Simulation summary

MoN in Pnma, S migration by the interstitial mechanism, at rest S takes a site of N and pushes that atom out; r2SCAN+rVV10 on rescaled r2SCAN geometries (remark: not checked against measurements; the small cell strains the interstitial, raising its energy; the barrier along one axis is at rougher settings; a lower path may have been missed); migration barrier for diffusion along [010] (without zero-point energy) 4.54 eV; migration barrier for diffusion along [010] (with zero-point energy from r2SCAN) 4.51 eV